- Sb2S3 (P21/m): r²SCAN+rVV10 computed layer band gap 1.31 eV, computed layer band gap with spin-orbit coupling 1.16 eV
- tantalum ditelluride (No. 12): hybrid DFT (HSE06) computed layer band gap 0.44 eV
- bismuth disulfide (No. 12): hybrid DFT (HSE06) computed layer band gap 2.20 eV
- Ba(SCN)Cl·H2O (Pnma): hybrid DFT (HSE06) computed layer band gap 5.52 eV